* amorphous In-Zn mixed oxide with a molar In-to-Zn ratio of 2:1, O atom (bonded to 3 In and 1 Zn; 2.80 Å from the defect) at an O vacancy with one H 3.7 Å away (charge -1; as H on metal; the missing O was bonded to 1 In and 2 Zn; the metals nearest to the vacant site are Zn at 1.7 Å, In at 1.8 Å, Zn at 1.8 Å, Zn at 3.0 Å and In at 3.4 Å): HSE06 on r2SCAN geometries (remark: such values missed their lab check; a learned potential made the glass; it may ionize in a larger cell; metals trap two of the electrons, and in HSE06 such forms are almost never as stable as charge +1) ¹⁷O quadrupole coupling constant (C_Q) -2.50 MHz
* N2 as a molecular interstitial in a low-density model of amorphous InGaZnO4 at 5.53 g/cm³: DD-PBE0 (remark: a learned potential made the glass; not checked against measurements; a lower hop is often missed; one hop doesn't show how mobile it is) SD of the minimum one-step N2 hopping barrier across sites bordering voids (charge state 0) 1.11 eV
* Y:HfO2 in the non-polar Pbcn phase, with Y on 6.25% of cation sites and compensating V_O on 1.56% of O sites, in-plane lattice fixed to the polar phase's (001) plane at -2% biaxial strain, most stable orientation of this phase, one Hf30Y2O63 special quasirandom structure: r2SCAN+rVV10 (remark: not checked against measurements) relative energy (polar Pca2_1 film = 0) 55.7 meV per formula unit
* ScF3(100) at its sixfold site, reaction Sc(OCH3)3* → Sc vacancy + Sc(OCH3)3(g) at a top Sc atom (originally bonded to 6 F), 1.62 nm² cell: rev-vdW-DF2//r2SCAN+rVV10 (remark: not checked against measurements; includes a rearrangement of the surface; the vacancy's form may be peculiar to r2SCAN+rVV10) energy to desorb the etch product 4.55 eV